{"formula": "wurtzite gallium nitride", "sg": "P6₃mc", "xc": "DFT-r2SCAN", "lattice thermal conductivity along a at 300 K by the Boltzmann equation in r2SCAN [W/(m K)]": 229.96, "lattice thermal conductivity along b at 300 K by the Boltzmann equation in r2SCAN [W/(m K)]": 229.96, "lattice thermal conductivity along c at 300 K by the Boltzmann equation in r2SCAN [W/(m K)]": 231.70, "free path beyond which half of the heat is carried at 300 K by the Boltzmann equation in r2SCAN [nm]": 357.5, "mean lattice thermal conductivity with one isotope of each element at 300 K by the Boltzmann equation in r2SCAN [W/(m K)]": 314.72, "share of the heat-carrying phonons' scattering that is by four-phonon collisions at 300 K by the Boltzmann equation in r2SCAN [%]": 6.0, "experimental value": "thermal conductivity 2 W/(cm K) (single crystal, 1e+18 carriers per cm³, in the basal plane, 298 K, n-type, laser flash), thermal conductivity 200 W/(m K) (along c)"}
{"formula": "SrRh2Ge2", "sg": "I4/mmm", "case": "(001) surface", "xc": "DFT-r2SCAN", "work function [eV]": 1.61}
{"formula": "orthorhombic CrY₂SbO₇", "sg": "Imma", "xc": "DFT-r2SCAN", "free path beyond which half of the heat is carried at 300 K by the Boltzmann equation in r2SCAN [nm]": 29.6, "share of the heat-carrying phonons' scattering that is by four-phonon collisions at 300 K by the Boltzmann equation in r2SCAN [%]": 14.1}
{"formula": "monoclinic RuInCa₂O₆", "sg": "C2/m", "xc": "r2SCAN, with HSE06's ε∞", "static dielectric constant": 26.2}
{"formula": "V8Be", "sg": "I4/mmm", "xc": "DFT-r2SCAN", "shear modulus [GPa]": 34, "Young's modulus [GPa]": 95}
{"formula": "rhombohedral BiSb₃Te₆", "sg": "R3m", "case": "temperature: 300, bands: hse06, doping: 19", "xc": "Boltzmann transport in two models of scattering (r2SCAN's bands fitted to HSE06's, with spin-orbit coupling)", "two-signed Seebeck coefficient at 300 K [μV/K]": -140}
{"formula": "orthorhombic Sn₄NiEr", "sg": "Cmmm", "case": "(010) facet, spin-paired calculation", "xc": "DFT-r2SCAN", "surface energy [J/m2]": 0.80}
{"formula": "Ti6N", "sg": "P-31m", "xc": "DFT-r2SCAN", "ratio of the second-greatest to the greatest of the three principal plasma energies": 0.79, "share of sunlight that a flat surface absorbs [%]": 43, "transmittance of daylight through a film 10 nm thick [%]": 18, "plasmonic quality −ε1/ε2 at 633 nm": 0.00, "reflectance at 633 nm [%]": 55, "contrast of the reflectance between polarisations at 633 nm [points]": 6}
{"formula": "monoclinic Zr₈O₃N₂", "sg": "C2/m", "case": "(221) facet", "xc": "DFT-r2SCAN", "surface energy [J/m2]": 1.80}
{"formula": "Sr3CrSe5", "sg": "P63/mcm", "case": "(10-10) surface", "xc": "DFT-r2SCAN", "surface energy [J/m2]": 0.49}
{"formula": "orthorhombic Cd₂MgS₃", "sg": "Cmc2₁", "xc": "DFT-r2SCAN", "lattice thermal conductivity along a at 300 K by the Boltzmann equation in r2SCAN [W/(m K)]": 5.99, "lattice thermal conductivity along b at 300 K by the Boltzmann equation in r2SCAN [W/(m K)]": 6.66, "lattice thermal conductivity along c at 300 K by the Boltzmann equation in r2SCAN [W/(m K)]": 7.42, "free path beyond which half of the heat is carried at 300 K by the Boltzmann equation in r2SCAN [nm]": 178.4, "mean lattice thermal conductivity with one isotope of each element at 300 K by the Boltzmann equation in r2SCAN [W/(m K)]": 6.83, "share of the heat-carrying phonons' scattering that is by four-phonon collisions at 300 K by the Boltzmann equation in r2SCAN [%]": 17.1}
{"formula": "cubic Ni₄MgY", "sg": "F4̄3m", "xc": "DFT-r2SCAN", "largest atomic moment [μB]": 0.20, "magnetisation [T]": 0.09, "size of the spin polarisation at Fermi level [%]": 39, "lead of parallel spins over the best other order [meV per magnetic atom]": 5}